## gaseous VEtCl3, name: trichloro(ethyl)vanadium
ωB97X-D3(BJ) results
lowest Hirshfeld atomic spin density among the Cl atoms: 0.00
highest Hirshfeld-partitioned spin population at a single Cl center: 0.03

## CaHfO3 perovskite, single-domain P21/c phase at 0 K, (111) thin film with -2% in-plane biaxial strain, axes a_pc ≤ b_pc ≤ c_pc, strain held fixed
r²SCAN+rVV10 with PBEsol's Born charges and ε∞ results
remark: not checked against measurements
large-signal ε_r (E ⊥ film plane, ±1 MV/cm): 27.7
out-of-plane induced polarization at 1 MV/cm: 2.36 μC/cm²
electrostatic energy density stored at 1 MV/cm along the film normal: 1.17 J/cm³

## bare RuAl(110) surface, C atom (in C2H5Zn; bonded to 3 H and C) of reacted ZnEt2 (split into C2H5Zn (on Ru) and C2H5 (on Ru)), at a coverage of 1.00/nm²
r²SCAN ΔSCF on r²SCAN+rVV10 geometries results
remark: not checked against measurements; other products may be lower; a charge-transfer final state, so the main line may lie higher
C 1s core-level shift vs. C bonded to 3 H and C in gaseous DEZ (adsorbate-free surface work function added): -1.24 eV
final-state (screening) part of the C 1s shift (relative to C bonded to 3 H and C in gaseous ZnEt2, after adding the adsorbate-free surface's work function): -1.83 eV

## a-InGaZnO (In:Ga:Zn = 1:2:1), Ga atom (bonded to 4 O; to 5 O without the defect; 2.49 Å from the defect) at an O vacancy (charge 0; the missing O was bonded to 1 In, 2 Ga and 1 Zn; nearest metals In at 1.4 Å, Ga at 1.8 Å, Zn at 2.5 Å, Ga at 2.5 Å and Ga at 3.5 Å)
LAK on r²SCAN geometries results
remark: such values missed their lab check; a learned potential made the glass
⁷¹Ga C_Q: -11.5 MHz

## gaseous CoHF2, name: difluorohydridocobalt
ωB97M-V//ωB97X-D3(BJ) results
remark: not checked against measurements
vertical ionization energy: 11.31 eV
AIE (cation rearranges): 7.94 eV
vertical electron affinity (VEA): 2.05 eV
adiabatic electron affinity EA_ad: 2.99 eV

## the aqueous equilibrium [Sn(OH)4(H2O)2] + H4SiO4 ⇌ [Sn(H3SiO4)(OH)3(H2O)2] + H2O, ligand, in any protonation state: silicate
ωB97M-V/SMD//B3LYP-D4 with 12 explicit outer waters results
remark: not checked against measurements, and ωB97M-V/SMD's mean absolute error on binding constants is 1.8 log units
logarithmic equilibrium constant log K at 25 °C: 0.7
standard molar Gibbs energy of reaction at 25 °C: -4.1 kJ/mol

## a-InGaZnO (In:Ga:Zn = 1:3:2), Ga atom (with a share of the trapped electrons; neighbours O at 1.84, 1.89 and 1.91 Å; nearest metal In at 2.70 Å; 1.37 Å from the defect) at an O vacancy holding one H (charge -1; as H on metal; the missing O was bonded to 3 Ga; nearest metals Ga at 1.4 Å, In at 2.1 Å, Zn at 2.4 Å, Ga at 3.3 Å and Ga at 3.4 Å)
LAK on r²SCAN geometries results
remark: such values missed their lab check; a learned potential made the glass; metals trap two of the electrons, and in HSE06 such forms are almost never as stable as charge +1
⁷¹Ga C_Q: 15.1 MHz
quadrupolar asymmetry parameter η_Q: 0.69

## amorphous In-Zn oxide (In:Zn = 1:2), H atom (of a hydroxyl; nearest O at 1.005 and 1.59 Å; its O has In at 2.24 Å (which has 6 O), In at 2.26 Å (6 O), In at 2.28 Å (3 O)) at interstitial H (charge -1; as a hydroxyl; nearest metals In at 2.6 Å, Zn at 2.7 Å, In at 2.8 Å, Zn at 2.8 Å and Zn at 2.9 Å)
HSE06 on r²SCAN geometries results
remark: such values missed their lab check, which had only other elements; a learned potential made the glass; metals trap two of the electrons, and in HSE06 such forms are almost never as stable as charge +1; includes a lasting rearrangement of the glass
nuclear quadrupole coupling constant C_Q of ²H: 0.186 MHz
quadrupolar asymmetry parameter η_Q: 0.03

## the gas-phase reaction Al2(CH3)4Cl2 → 2 Al(CH3)2Cl
CCSD(T)//PBE0-D3(BJ) results
remark: not checked against measurements
enthalpy of dissociation at 298 K: 127.3 kJ/mol

## gas-phase dissociative ionization e⁻ + GeMeCl2 → GeCl2 + CH3⁺ + 2 e⁻
PBE0-D3(BJ)//ωB97X-D3(BJ) results
remark: not checked against measurements
reaction threshold energy from thermochemistry at 0 K: 11.30 eV

## amorphous In-Ga-Zn oxide (In:Ga:Zn = 5:1:6), Ga atom (neighbours O at 1.81, 1.84 and 1.85 Å; nearest metal In at 2.83 Å; 1.6 Å from the defect) at an O vacancy (charge +1; the missing O was bonded to 2 In and 1 Ga; nearest metals Ga at 1.6 Å, In at 2.0 Å, Zn at 3.2 Å, Zn at 3.3 Å and In at 3.3 Å)
HSE06 on r²SCAN geometries results
remark: a learned potential made the glass; this form is never the stable one in HSE06
s-orbital spin population in the atom's PAW sphere: 0.038 electrons
p component of the local spin magnetization in the PAW sphere: 0.083 electrons
d contribution to the atomic spin moment inside the PAW sphere: 0.018 electrons

## α-AlF3(01-12) at its fivefold site, reaction Al(C2H5)3* → Al vacancy + Al(C2H5)3(g) at a top Al atom (originally bonded to 5 F), 1.92 nm² cell
ωB97M-V//r²SCAN+rVV10 results
remark: not checked against measurements; a state may be metastable
E_des(etch product): 2.52 eV